DFT results

Task: estimate the r2SCAN result for Au2EuSi2 (I4/mmm).
Answer: reflectance (450 nm) 48 %, reflectance (550 nm) 45 %, reflectance (633 nm) 44 % and reflectance (650 nm) 44 %